Computed values

Formula; System; Functional; Remark; Result
monolayer GaSe on a polar monolayer of CuBiP2Se6; √3×√3 on 1×1 cells, rotated by 30°, the polar layer strained to fit, the polar layer's dipole away from GaSe, which lies on its side without the Cu; optB86b-vdW; not checked against measurements; "conduction band offset (GaSe's edge minus the polar layer's) 0.741 eV; conduction band edge of GaSe relative to the vacuum below the polar layer -3.607 eV"
amorphous In-Ga-Zn-O (In:Ga:Zn = 1:2:1); "O atom (bonded to 1 Ga and 2 Zn; 2.83 Å from the defect) at an O vacancy holding one H (charge +1; as H on metal; the missing O was bonded to 1 In and 2 Ga; nearest metals Ga at 1.6 Å, Ga at 2.8 Å, In at 2.8 Å, In at 2.9 Å and Zn at 3.2 Å)"; HSE06 on r2SCAN geometries; "such values missed their lab check; a learned potential made the glass"; quadrupole coupling C_Q of ¹⁷O 4.67 MHz
gas-phase reaction Nb(SiH3)F4 → NbF4 + SiH3; -; a collision-limit estimate on PBE0-D3(BJ); not checked against measurements; "log10 of an upper bound on the high-pressure rate constant in s⁻¹ (200 °C) -0.7; log10 of an upper bound on the high-pressure rate constant in s⁻¹ (300 °C) 2.6; log10 of an upper bound on the high-pressure rate constant in s⁻¹ (400 °C) 4.8"
α-alumina; migration of the platinum interstitial, path: the lowest for long-range travel, charge +2; r2SCAN; "a change of spin could lower the barrier; not checked against measurements"; migration barrier 2.67 eV